With r2SCAN meta-GGA, we obtain for Sn₂GeSi₉ (P3m1) a volume of 22.5 Å³/atom.